Simulation summary

Compound	Symmetry	Case	Theory	Remark	Result
hexagonal AsCa	P-62m, hexagonal	-	r2SCANh	-	E_form -1.3 eV/atom
tetragonal LaMo2O8Tl	I-4, tetragonal	-	r2SCAN	-	computed bandgap energy 2.4 eV
orthorhombic AsB3P2	Cmc21, orthorhombic	-	HSE06	-	computed bandgap energy 1.8 eV
rhombohedral ordered Sn1.25Ge0.75O3	R-3, rhombohedral	-	HSE06	-	computed bandgap energy 3.4 eV
BaCa2Te3	P-3m1	-	r2SCAN+rVV10	-	V/N 35 Å3/atom
Ho3Er3Ta4B20	P6/mmm	-	LDA	4f moments left out	magnetization M 0.0 μB per atom
tetragonal ordered Mg0.2Zn0.8O	I-4m2, tetragonal	-	the study of doping limits (r2SCAN, against HSE06's band edges)	-	E_pin(p-type) − E_VBM 0.15 eV; E_CBM − E_pin for n-type doping -1.73 eV
tetragonal N17Sc15(110) surface	P4/mmm, tetragonal	-	r2SCAN+rVV10	-	surface formation energy 1.5 J/m2
tetragonal Pb2SnO4 (lead-tin yellow type I)	P42/mbc, tetragonal	ion: Cu, by: interstitial, directions: 1	a search for hops corrected in HSE06 (with a learned potential, which alone relaxed some or all structures)	-	HSE06 diffusion barrier for interstitial copper along the most favourable path 0.91 eV
triclinic As7CGeIn7S32	P1, triclinic	spin-restricted	r2SCAN+rVV10	-	computed bandgap energy 1.8 eV
rhombohedral Ba3O8Ta2	R-3m, rhombohedral	-	r2SCAN	-	mass per unit volume 6.59 g/cm3; energy relative to the most stable decomposition products 51 meV atom⁻¹; crystal binding energy relative to isolated atoms 6.68 eV/atom
cubic ThW2	Fd-3m, cubic	-	r2SCAN	-	G 52 GPa; Young's modulus E 142 GPa